Computed values

| Formula | Space group | Case | Method | Cell volume per atom [Å^3/atom] |
|---|---|---|---|---|
| Ti4C3N | R-3m | -3% biaxial strain in the (0001) plane | CHGNet 0.3.0 (machine-learned potential) | 10 |